Calculated properties

Mg diffusion along the fcc Cu Σ3[1-10](111) STGB; GGA-PBEsol (remark: the same calculation in r2SCAN missed its lab check); energy barrier for migration along [1-10] of the pair formed by Mg on a Cu site and a Cu vacancy: 0.77 eV; energy barrier for migration along [11-2] of the pair formed by Mg on a Cu site and a Cu vacancy: 0.77 eV